Computed values

Within r2SCAN, Ti6CuAl5 (space group Cmmm) is found to have a magnetization M of 0.0 μB per atom. Within r2SCAN, MgP3O9 (space group Cc) is found to have a magnetization M of 0.1 μB per atom. Within r2SCAN+rVV10, Cs₅PdAs₂ (space group P6₃/mmc) is found to have a magnetization M of 0.1 μB per atom. Cs2NiFeS4 (space group Fddd) was studied in r2SCAN+rVV10, where its magnetization M equals 0.0 μB per atom. Within r2SCAN+rVV10, K₂BrCl₈ (space group P-1) is found to have a magnetization M of 0.0 μB per atom. Within r2SCAN, Ce₃InS₆ (space group P2₁2₁2) is found to have a magnetization M of 0.1 μB per atom. Within r2SCAN+U+rVV10, Cs₄CuSb₂Br₁₂ (space group C2/m) is found to have a magnetization M of 0.0 μB per atom. Within r2SCAN+U, Pb₄Cu(SO₄)₂(OH)₆ (space group P-1) is found to have a magnetization M of 0.0 μB per atom. AgCu₂GeF₈ (space group P-1) was studied in r2SCAN+U, where its magnetization M equals 0.1 μB per atom. ScZr₂Cu₃ (space group P4/mmm) was studied in r2SCAN, where its magnetization M equals 0.0 μB per atom. Within r2SCAN, Sc₃Zr (space group Imm2) is found to have a magnetization M of 0.3 μB per atom. Within r2SCAN, Li₄PtIrO₆ (space group C2) is found to have a magnetization M of 0.0 μB per atom.